Si$_{2}$CN$_{4}$ (silicon carbodiimide nitride) (Aea2), point defect Ru$_\text{C}$; r2SCAN meta-GGA (remark: this charge state isn't settled); Bader charge on Ru for defect charge state q = 0: 1.17 e; Bader charge on Ru for defect charge state q = -2: 1.01 e
ordered AlSb$_{0.5}$As$_{0.5}$ (P$\bar{4}$m2), point defect Ru$_\text{i}$, ordered alloy; r2SCAN+rVV10; Bader charge on Ru for defect charge state q = +2: -0.39 e; Bader charge on Ru for defect charge state q = +1: -0.57 e; Bader charge on Ru for defect charge state q = 0: -0.68 e